First-principles data

Boltzmann equation in PET-MAD, on a structure that the potential relaxed and DFT didn't gives PbHfO4 [Pca2_1, No. 29] (temperature: 300) a mean phonon thermal conductivity κ_ph at room temperature from the Peierls-Boltzmann equation with a learned interatomic potential of 8.46 W/m·K, a lattice thermal conductivity along the most conductive direction at room temperature from the Boltzmann transport equation with a machine-learned potential of 10.00 W/m·K, a lowest principal lattice thermal conductivity (LTC) at room temperature from a phonon BTE calculation with a machine learning potential (MLP) of 6.44 W/m·K, a highest-to-lowest directional ratio of lattice thermal conductivity κ_l at room temperature obtained by solving the BTE with a machine learning potential (MLP) of 1.55, a Tr(κ_L)/3 of the isotope-pure crystal at room temperature from the phonon Boltzmann equation with an ML interatomic potential of 8.48 W/m·K and a mean ratio of phonon linewidth to phonon frequency at room temperature from the Boltzmann equation with MLIP force constants of 1.5 %.
r2SCAN+rVV10 gives PbCN2 [Pnma, No. 62] an ε_s of 35.9.
r²SCAN gives LuAgS2 [I4_1md, No. 109] an ε_elec from r2SCAN of 7.08.
r²SCAN gives BaCaTi2N4 [P4mm] a volume of 14.8 A^3/atom.
derived from a sum over the Fermi surface (r2SCAN on LDA's structure, without spin-orbit coupling) predicts that Y8C3I9 [C2/m, No. 12] has an ω_p,max/ω_p,mid of 5.4.
r²SCAN gives cubic ZrV2O7 [Pa-3, No. 205] a calculated energy band gap of 2.98 eV. In experiments on ZrV2O7 (Pa-3), the optical gap is 2.05 eV (ceramic, 298 K, UV-vis absorption).
HSE gives KAuF2 [R-3m] a calculated E_g^dir of 5.25 eV.
r2SCAN+rVV10 predicts that KNa2Bi3 [Pmmm] has an optical transmission window width above the lowest-energy plasmon of 0.14 eV, a width of the hyperbolic energy window of 2.18 eV, a CIELAB chroma C*_ab of 1, a CIE 1976 lightness (L*) of 84, a colour coordinate a* of 0.00 and a b* of 0.00.
r²SCAN gives TiCoNiBe3 [P-6m2, No. 187] (remark: the magnetic order is undecided) a net magnetization of 0.11 μ_B/atom.
r²SCAN predicts that Li2PdP [R3m] has a smallest principal value of the phonon-limited resistivity tensor at room temperature of 14.87 μΩ cm, a resistivity anisotropy ρ_max/ρ_min of 23.98, a phonon-limited resistivity at 77 K from the Ziman formula (r2SCAN) of 3.67 μΩ cm, a r2SCAN relative temperature coefficient of the electron-phonon resistivity, d(ln ρ)/dT, at room temperature of 0.367 % per K, a r2SCAN Drude scattering time τ at room temperature of 7.1 fs and an unscreened plasma frequency ω_p from the r²SCAN functional of 5.63 eV.
r²SCAN gives Y2SnTe [P4/mmm, No. 123] a net magnetization of 0.00 μ_B/atom.
GGA-PBEsol gives ThPtSi [P63mc] a net magnetization of 0.00 μ_B/atom.
HSE gives Sn6SiF16 [C2/c] a calculated energy band gap of 4.77 eV.
r²SCAN gives AgWSbO6 [Ima2, No. 46] a calculated energy band gap of 2.42 eV.
r2SCAN+rVV10 predicts that HgZnBO3 [Cm] has an E_form of -1.66 eV per atom.
HSE predicts that Bi3InS6 [R3m, No. 160] has a calculated E_g^dir of 1.46 eV.